Simulation summary

Q: What does PBE give for a neutral missing Se atom (next to 1 Bi and 5 Sb) in a sheet of BiSb3Se2Te4 (20-atom cell)?
A: The electron affinity is 4.13 eV.

Task: estimate the PBEsol result for the tetragonal MgTe3(100) surface in #113 (11.7 Å film) (remark: doubtful: the cells may differ in a second way, such as a distortion that only some of them made, so their differences needn't come from the stated change).
Answer: electron affinity 4.34 eV